Computed values

We ran HSE on CaSr3Ba2O6 (space group No. 5) and found that its mean atomic volume is 17.9 Å3/atom. When NiPd7Cu2Ag2 (space group P1) is calculated with MACE-MPA-0 (machine-learned potential), the formation energy per atom is 0.00 eV/atom. We ran r²SCAN on the (001) facet of ScTbGe (space group No. 139) (7.7 Å film) and found that its net magnetization is 1.89 Bohr magnetons per atom. We ran HSE on the (001) facet of Pt2W (space group No. 63) (6.8 Å film) and found that its calculated energy gap is 0.00 eV. When NiDySb2 (space group No. 129) is calculated with HSE, the net magnetization is 1.27 Bohr magnetons per atom. When a thin (110)-oriented layer of FeTaZr2 (about 9 Å thick) is calculated with BLYP (remark: doubtful), the highest spin magnetic moment among all atomic sites is 0.663 μ_B. When the Mn_{Cu} defect in chalcopyrite InCuTe2 (1 in 10) is calculated with PBEsol+DMFT, the largest local d moment surviving at long times in the paramagnet is 4.792 μ_B and the maximum short-time (τ = 0) d-shell moment is 4.816 μ_B. We ran HSE on the Co_{Pd} defect in PdV2 (space group No. 227) (1 in 8) (remark: doubtful) and found that its net spin magnetization integrated over the cell is 4.036 μ_B. We ran r2SCAN+D3(BJ) on Au substituting for Pt (site 3 of 3) in Pt3SnSeS7 (space group Cm) (8.33% Au) and found that its calculated largest energy gap near the Fermi level is 0.284 eV and its calculated HOMO-LUMO energy gap ΔE_HL is 0.284 eV. We ran GGA-PBEsol on the neutral V_{Ru} defect in Co2RuTa (space group No. 139) (32-atom cell) and found that its electronic density of states near the Fermi level (within about 0.4 eV) is 1.162 states/eV per atom. When In3Cu2Au3Pd (space group No. 189) is calculated with PET-MAD-S 1.6 (machine-learned potential), the mean atomic volume is 17.3 Å3/atom. When SiSbS3 (space group R-3) is calculated with rev-vdW-DF2 (remark: doubtful), the refractive index at 589 nm is 4.373. We ran HSE on Ba2S5O (space group No. 5) (remark: doubtful: the cell and its end members may not have kept one structure) and found that its ΔE_mix vs. Aea2 BaO3 and Aea2 BaS3 is 73.46 meV atom⁻¹. We ran PET-OMat-S (machine-learned potential) on Bi3Fe2SbF16 (space group No. 8) and found that its modulus of rigidity (Hill average) is 22.23 GPa, its polycrystalline Young's modulus (Hill) is 57.13 GPa, its largest normal-mode wavenumber at the simulation cell's Brillouin-zone center is 501.7 cm⁻¹, its ΔE_mix vs. C2/m FeBi2F8 and C2/m FeSb2F8 is 7.142 meV atom⁻¹, its ν_VRH is 0.285 and its polycrystalline P-wave velocity is 3.587 km s⁻¹. When the neutral Vac_{Mg} defect (site 3 of 3) in VMg6CaO8 (space group No. 123) (32-atom cell) is calculated with r²SCAN, the net spin magnetization integrated over the cell is 4 μ_B and the highest spin magnetic moment among all atomic sites is 1.615 μ_B. When the (100) facet of ordered Sn0.5Ge0.5O2 (space group No. 47) (7.6 Å film) is calculated with HSE03, the ionization energy is 7.46 eV. When HfPo (space group No. 194) is calculated with HSE, the calculated energy gap is 0.00 eV. We ran GGA-PBEsol on the (100) facet of SnCuAg (space group No. 139) (4.1 Å film) (remark: doubtful: the cells may differ in a second way, such as a distortion that only some of them made, so their differences needn't come from the stated change) and found that its electronic density of states near the Fermi level (within about 0.2 eV) is 0.518 states/eV per atom. When the (001) facet of ZrCu2Te3 (space group No. 12) (14.3 Å film) is calculated with PET-OMAD-S (machine-learned potential), the specific surface energy is 0.39 J m⁻². When Be2SnGeP4 (space group I-4) is calculated with LDA, the calculated energy gap is 0.85 eV. When the Cd_{Cu} defect in CuLaBaO4 (space group No. 107) (1 in 5) is calculated with HISS (remark: doubtful: the average over energy may be far from the value at the Fermi level itself, and can even change the other way), the electronic density of states near the Fermi level (within about 0.4 eV) is 0.161 states/eV per atom. We ran r²SCAN on Al (space group No. 139) and found that its lattice parameter a is 2.811 Å and its lattice parameter c is 4.028 Å. When the Mo_{Nb} defect (site 1 of 2) in Nb3Hf2C5 (space group No. 12) (1 in 9) is calculated with r2SCAN+SOC, the electronic density of states near the Fermi level (within about 0.4 eV) is 0.271 states/eV per atom. We ran LDA on Ti2Pt9Ge (space group P4/mmm) (remark: doubtful: the average over energy may be far from the value at the Fermi level itself, and can even change the other way) and found that its electronic density of states near the Fermi level (within about 0.4 eV) is 0.626 states/eV per atom. We ran r²SCAN on Cu2Ru2NiIr (space group No. 12) and found that its electronic density of states near the Fermi level (within about 0.4 eV) is 0.994 states/eV per atom. We ran PET-MAD-S 1.6 (machine-learned potential) on Rb2TeBr4I2 (space group No. 87) and found that its bulk modulus K is 11 GPa. We ran GGA-PBEsol on a neutral Cd vacancy (site 2 of 4) in Cd4Zn2S3Te3 (space group P1) (24-atom cell) and found that its calculated largest energy gap near the Fermi level is 0.369 eV and its calculated HOMO-LUMO energy gap ΔE_HL is 0.000 eV. When Mn5HfO6 (space group No. 174) is calculated with HSE03 (remark: not the ground state), the calculated energy gap is 0.00 eV. We ran LDA on the (110) surface of BaGeAs2 (space group I-42d) (15.8 Å film) and found that its calculated energy gap is 0.50 eV. When the (010) surface of Ca2AlBiO6 (space group P21/c) (8.4 Å film) is calculated with HSE, the EA is 4.80 eV. When the neutral W_{Ti} defect in W2Ti (space group No. 139) (27-atom cell, W-rich) is calculated with GGA-PBEsol, the formation enthalpy is -0.42 eV. We ran r2SCAN+SOC on Sn2In2AuSb (space group No. 166) and found that its mean atomic volume is 25.7 Å3/atom.